DFT results

1. Mn₈Sn in I4/mmm: optB88-vdW density of electronic states g(E) within roughly 0.2 eV on either side of the Fermi level 1.193 states/eV per atom
2. Bi₂PbO₅ in Cmc2₁: MACE-MPA-0 (machine-learned potential) G_H 26.28 GPa, Hill Young's modulus E_H 62.57 GPa, Poisson's ratio (Hill) 0.191, aggregate compressional wave velocity V_P 2.822 km s⁻¹, transverse wave speed c_T in a polycrystalline solid 1.745 km s⁻¹, Debye temperature Θ_D from the average sound velocity 223.0 K
3. MgZrRhIn in F4̄3m: DFT-LDA ΔE_f -0.5 eV atom⁻¹
4. YCoIn₅ in P4/mmm: GGA-PBEsol density of electronic states g(E) within roughly 0.2 eV on either side of the Fermi level 0.344 states/eV per atom
5. Ca₃YPt₄ in I4/mmm, -0.75% [001] uniaxial strain: r²SCAN density of electronic states g(E) within roughly 0.2 eV on either side of the Fermi level 0.299 states/eV per atom, ΔE vs. the undeformed cell 0.334 meV atom⁻¹, applied uniaxial stress (σ > 0 for tension) -0.669 GPa
6. TaP in Cmcm: GGA-PBEsol ΔE_f -0.7 eV atom⁻¹
7. SiO₂ in P6₂22: GLLB-SC effective mass of electrons 0.57 m0 [expt.: SiO2 (amorphous): electron mass 0.5 m_e (film, tunnelling effective mass, thermally grown thin oxide, Fowler-Nordheim tunnelling)]
8. LaIrIn₂ in Cmcm: HISS density of electronic states g(E) within roughly 0.2 eV on either side of the Fermi level 0.487 states/eV per atom
9. TaMnAu₆ in C2/m: BEEF-vdW ΔE_f 0.0 eV atom⁻¹
10. Mg₂Sc₂Pd₃Pt₉ in Cm, Cm chemical order, 42% hetero-pairs: GGA-PBEsol density of electronic states g(E) within roughly 0.4 eV on either side of the Fermi level 0.756 states/eV per atom, energy relative to the ordered I4/mmm structure 1.027 meV atom⁻¹
11. CoAlCl₆ in C2/m: rev-vdW-DF2 (remark: doubtful) effective mass of electrons 5.91 m0
12. BaRhPb₃ in I4mm: HSE stiffness matrix element C33 87.08 GPa, stiffness matrix element C44 18.33 GPa, Poisson's ratio (Hill) 0.316, aggregate compressional wave velocity V_P 2.987 km s⁻¹, transverse wave speed c_T in a polycrystalline solid 1.550 km s⁻¹, Debye temperature Θ_D from the average sound velocity 168.2 K
13. Ru₆Al₅Ge in Cmmm: PET-MAD-S 1.6 (machine-learned potential) atomic volume 13 A^3/atom
14. Ga6AlP6As in R3m, at 2 GPa: r²SCAN lattice parameter a 3.850 Å, c-axis length 66.00 Å, theoretical density 4.151 g/cm3, avg. NN distance r_NN 2.349 Å
15. CsNa₂TaSe₃O in Cm: DFT-LDA effective mass of electrons 1.16 m0
16. Al3P2As in C2/m, C2/m order: PET-MAD-S 1.6 (machine-learned potential) G_H 60.60 GPa, Hill Young's modulus E_H 150.6 GPa, maximum zone-centre phonon frequency ω_max of the modelled cell 346.2 cm^-1, energy relative to the ordered Immm structure -0.484 meV atom⁻¹, Poisson's ratio (Hill) 0.242, aggregate compressional wave velocity V_P 7.059 km s⁻¹
17. AuCN in R3m: vdW-DF-C09 effective mass of electrons 0.39 m0
18. CrPt₄ in P1̄, (100) in-plane biaxial strain of -3.6%, no out-of-plane cell relaxation: r²SCAN density of electronic states g(E) within roughly 0.4 eV on either side of the Fermi level 1.026 states/eV per atom, largest atomic spin magnetic moment 2.816 μ_B
19. CB₄Cl₆O in R3m, under 1.5 GPa pressure: r2SCAN+D3(BJ) (remark: doubtful) directional harmonic mean hole mass ⟨1/m_h*⟩⁻¹ 5.654 m0
20. V₃Nb₂ in R3̄m: LAK density of electronic states g(E) within roughly 0.2 eV on either side of the Fermi level 1.585 states/eV per atom
21. SrGeP₂O₈ in C2/m: GGA-PBEsol median of the optical transition energies 11.54 eV
22. Sc₅Ni in C2/m: HSE (remark: doubtful: it includes the strain energy of another functional's geometry) ΔE_f -0.1 eV atom⁻¹
23. anti-CdI2-type Ta₂C: DFT-LDA density of electronic states g(E) within roughly 0.2 eV on either side of the Fermi level 0.249 states/eV per atom
24. MnGaSn in I4/mmm, ↑↓↑↓ spin stacking of (110) planes: optB86b-vdW magnetic moment 0.0 μ_B/atom
25. Ba₂SnTiO₆ in Fm3̄m, -3% [110] uniaxial strain: HSE atomic volume 13 A^3/atom
26. Ge₃Si₈C in P3m1: MACE-MPA-0 (machine-learned potential) atomic volume 19 A^3/atom
27. Ti₆P₃Se₄S₂ in C2/m: rev-vdW-DF2 theoretical band gap 0.0 eV
28. SiTe₃ in P4/mmm: SCAN+rVV10 ΔE_f 0.3 eV atom⁻¹
29. Sb2Te3 in Fdd2: GGA-PBEsol theoretical band gap 0.0 eV [expt.: Sb2Te3 (rhombohedral, R-3m): band gap 0.3 eV]
30. Ti2SiMoC4 in P3m1: rMS-RPBEl (remark: doubtful: it includes the strain energy of another functional's geometry) ΔE_f 0.1 eV atom⁻¹
31. RbKLi₂Cd₂Te₄ in C222: GGA-PBEsol bulk modulus 21 GPa
32. Na₃NiO₂ in P4₂/mnm, ferromagnetic order: GGA-PBEsol (remark: doubtful: the average over energy may be far from the value at the Fermi level itself, and can even change the other way) density of electronic states g(E) within roughly 0.4 eV on either side of the Fermi level 0.469 states/eV per atom